First-principles data

formula, space group, functional, remark, energy of mixing from Li3Cl2Br and Na3Cl2Br in the Immm structure [meV/atom]
Na3Li3Cl4Br2, C2/m, PET-MAD-S 1.6 (machine-learned potential), doubtful: the cell and its end members may not have kept one structure, 15.93